- Ag4Sn2S2Te3Se [P1]: PBEsol softest optical mode frequency at q = 0 (negative if unstable) 24.74 cm-1